First-principles data

atomic F adsorbed on fluorinated anatase TiO2(001), with 4.7 terminal F per nm² (surface coverage 0.78 /nm²) was studied in r2SCAN+rVV10 (remark: distant slab atoms move, so it may depend on the cell's size; the real surface's reconstruction is left out), where its shortest F-Ti bond length between adsorbate and surface equals 1.75 angstrom. HF/TiN(100), clean surface (coverage 0.86 per nm², reacted: split into F (on Ti) and H (on Ti), 1 F-H bond opened) was studied in rev-vdW-DF2, where its shortest F-Ti bond length between adsorbate and surface equals 1.82 angstrom. Within optB88-vdW, SiF2 on bare C54-phase TiSi2(001) (molecularly adsorbed at 0.64 per nm²) (remark: the thin slab distorts; the surface is metastable, as it has a lower form; a bond of the surface opens) is found to have a shortest F-Ti bond length between adsorbate and surface of 2.16 angstrom.